DFT results

PBEsol run on In5CoYb in P4/mmm, Pb(In) center (12-fold site), 1 out of 20 finished: substitutional energy = 0.2 eV